First-principles data

Formula & Space group & Case & Method & Result \\
\hline
Cu3Zn & Pm-3m & Au substituting for Cu, 1 in 24 & DFT (r2SCAN) & lattice parameter along the a axis 3.653 angstrom; mean dopant-site bond length (CN = 12) 2.644 angstrom; relative change in volume per atom 1.821 % \\
monoclinic Pd$_{8}$Bi$_{3}$P & No. 8 & - & DFT (r2SCAN) & theoretical energy band gap 0.0 eV \\
orthorhombic V$_{3}$FeN & No. 63 & - & DFT (PBEsol) & V/N 11 Å3/atom \\
orthorhombic CaScHf$_{2}$N$_{4}$ & No. 74 & (110)-oriented surface, 9.1 Å slab & hybrid DFT (HSE06) & WF 1.8 eV \\
tetragonal Nb$_{3}$Au$_{2}$ & No. 139 & substitutional Ag on the Au site, 1-in-10 replacement & SevenNet-0 (machine-learned potential) & substitution energy 0.5 eV \\
chalcopyrite CuInSe2 & I-42d & Na substituting for In, 1 in 8 & DFT (r2SCAN) & lattice parameter along the a axis 5.793 angstrom; unit-cell parameter c 11.74 angstrom; mean dopant-site bond length (CN = 4) 2.729 angstrom; relative change in volume per atom 0.172 % \\
orthorhombic Cd$_{2}$GeAs$_{4}$ & No. 62 & - & r²SCANh & theoretical largest energy gap near the Fermi level 0.801 eV; theoretical energy separation between the highest filled and lowest empty states 0.801 eV \\
monoclinic La$_{3}$ScN$_{2}$O$_{3}$ & No. 8 & - & MACE-MPA-0+D3(BJ) (machine-learned potential) & frequency of the highest optical mode at Γ in the computed cell 605.1 cm-1 \\